## amorphous oxide with a metal composition of In:Ga:Zn = 3:1:2, In atom (with a share of the trapped electrons; neighbours O at 2.06, 2.15 and 2.16 Å; nearest metal In at 2.87 Å; 1.28 Å from the defect) at an O vacancy with one H 4.0 Å away (charge -1; as H on metal; the missing O was bonded to 2 In and 2 Zn; the metals nearest to the vacant site are In at 1.3 Å, In at 1.7 Å, In at 2.8 Å, Zn at 3.8 Å and Ga at 3.8 Å)
r²SCAN results
remark: not checked against measurements; a learned potential made the glass; metals trap two of the electrons, and in HSE06 such forms are almost never as stable as charge +1; without the cell's charged background, about 0.2 eV higher per unit of positive charge; with the core hole its sign may differ
initial-state In 1s core-level shift (CLS) from the mean In binding energy in the defect-free film: 0.06 eV
In 1s binding energy shift without final-state effects, relative to the same atom in the absence of the defect: 0.36 eV

## amorphous oxide with a metal composition of In:Ga:Zn = 2:3:1, In atom (bonded to 5 O and 1 H; to 6 O without the defect; 2.27 Å from the defect) at an O vacancy holding one H (charge -1; as H on metal; the missing O was bonded to 2 In and 2 Ga; nearest metals Ga at 1.8 Å, In at 2.4 Å, Ga at 2.5 Å, In at 3.1 Å and In at 3.3 Å)
r²SCAN results
remark: not checked against measurements; a learned potential made the glass; it may ionize in a larger cell; metals trap two of the electrons, and in HSE06 such forms are almost never as stable as charge +1; without the cell's charged background, about 0.2 eV higher per unit of positive charge; with the core hole its sign may differ
initial-state In 1s core-level shift (CLS) from the mean In binding energy in the defect-free film: 0.30 eV
In 1s binding energy shift without final-state effects, relative to the same atom in the absence of the defect: 0.54 eV